Computed values

* AlGa$_{2}$P$_{3}$ [P3m1, #156], at the lattice parameters of Ga$_{2}$AlAs$_{3}$: PBE0@PBE calculated energy band gap 2.26 eV
* AlZr$_{3}$Ta$_{2}$ [R32, #155], at the lattice parameters of Hf$_{2}$Zr$_{3}$Al: PBEsol calculated energy band gap 0.00 eV
* ordered Mg$_{0.75}$Zn$_{0.25}$O [Pm$\bar{3}$m, #221], strained +0.75% in shear between [001] and [110]: HSEsol calculated energy band gap 4.09 eV
* ordered Sr$_{0.5}$Ca$_{0.5}$NbO$_{3}$ [P4/mmm, #123]: PW91 calculated energy band gap 0.00 eV
* Mn2IrCu [C2/m], on the lattice of Mn2IrPd: PBEsol calculated energy band gap 0.00 eV
* cubic AlBiO$_{3}$, pressurized to 2 GPa: HSE06@PBE calculated energy band gap 3.05 eV
* In$_{2}$NP [P$\bar{4}$m2, #115]: revPBE calculated energy band gap 0.00 eV
* AlInO$_{3}$ [R3c, #161]: HSE06@PBE calculated energy band gap 3.80 eV
* calcium titanate [P4mm, #99], at the lattice parameters of SrTiO$_{3}$: PBEsol calculated energy band gap 2.01 eV [experiment: unstrained CaTiO3 (Pnma): band gap = 3.6 eV (approximate)]
* 4H diamond (carbon) [P6$_{3}$/mmc, #194]: r2SCAN+rVV10 calculated energy band gap 4.73 eV [experiment: C (diamond, Fd-3m): band gap = 5.3 eV (0 K)]
* scheelite-type samarium arsenate, under uniaxial strain of -2.4% in the [100] direction: PBEsol calculated energy band gap 0.00 eV
* ordered GaTe$_{0.5}$Se$_{0.5}$, 2D sheet, in-plane strain: +3%, biaxial: HSE06 calculated energy band gap 1.91 eV
* cadmium bromide, 2D sheet, at the lattice parameters of HgBr$_{2}$: PBE+D3(BJ) calculated energy band gap 3.27 eV
* GaY2N3 [P3m1]: PBE calculated energy band gap 0.57 eV
* WTaTiSi$_{6}$ [P2, #3]: rSCAN calculated energy band gap 0.00 eV
* SnSSe, sheet, +1.2% biaxial strain in its plane: HSE06@PBE calculated energy band gap 1.73 eV